Simulation summary

crystal	symmetry	functional	remark	mixing energy relative to Hf₂Ge and Hf₂Al in the I4/mcm structure [meV/atom]
AlGeHf₄	I422, no. 97	PBEsol	doubtful	-20.16